Calculated properties

crystal & symmetry & system & theory & remark & highest phonon wavenumber at q = 0 (without LO–TO splitting) [cm-1] & measured \\
\hline
SrMgCu2 & R-3m & - & DFT-HSE06 & without LO-TO splitting & 279 & - \\
C & R-3m & - & r²SCAN+rVV10 & doubtful: the k-mesh, or the interpolation on it, may be too coarse; without LO-TO splitting & 1613 & C (diamond, Fd-3m): highest zone-centre phonon 1332 cm⁻¹ (single crystal, Raman) \\
ordered Ge$_{2.5}$Si$_{0.5}$C & R3m & - & DFT-PBEsol & without LO-TO splitting & 659 & - \\
zinc-blende CdSe & F-43m & - & optB86b-vdW & without LO-TO splitting & 163 & zone-centre TO phonon 169 cm⁻¹ (zincblende, 300 K) \\
cubic LaOF & F$\bar{4}$3m & - & DFT-r2SCAN & without LO-TO splitting & 359 & - \\
CaHfIr & P4/nmm & - & PET-OMat-S (machine-learned potential) & without LO-TO splitting & 180 & - \\
ordered Si$_{0.125}$Ge$_{0.875}$ & P$\bar{4}$m2 & external pressure of 4 GPa & Tersoff (force field) & without LO-TO splitting & 458 & - \\
ScCo2Sn & Fm-3m & +3% biaxial strain in the (001) plane, other dimensions held & DFT-PBEsol & without LO-TO splitting & 253 & - \\
FrAsN$_{2}$ & Fd$\bar{3}$m & - & DFT-PBEsol & without LO-TO splitting & 1060 & - \\
MgCu$_{2}$SnSe$_{4}$ & P$\bar{4}$2m & - & DFT-r2SCAN & without LO-TO splitting & 305 & - \\
PbTe$_{3}$ & P4/mmm & at the lattice parameters of SnTe$_{3}$ & DFT (LDA) & without LO-TO splitting & 149 & - \\
KNaTeBr$_{6}$ & P312 & uniaxial strain ε = -0.5% along [11$\bar{2}$0] & DFT-r2SCAN & without LO-TO splitting & 196 & - \\